{"compound": "YCu₅", "space_group": "F4̄3m", "method": "r2SCAN meta-GGA", "mass density [g/cc]": 7.952, "avg. NN distance rNN [angstrom]": 2.590, "a [angstrom]": 6.977, "average distance from the Y site to its 16 nearest neighbors [angstrom]": 2.927}